C diffusion along the Σ17 (530)[001] symmetric tilt grain boundary in bcc Mo by PBEsol (remark: the same calculation in r2SCAN missed its lab check) → excess energy of C on a substitutional site over the most favorable C configuration there 1.53 eV, energy penalty for interstitial occupancy by C relative to its most stable state there 0.00 eV
grain boundary diffusion of C along the Σ3(112)[1-10] symmetric tilt boundary of fcc Ir by RPBE (remark: the same calculation in r2SCAN missed its lab check) → excess energy of C on a substitutional site over the most favorable C configuration there 0.91 eV, energy penalty for interstitial occupancy by C relative to its most stable state there 0.00 eV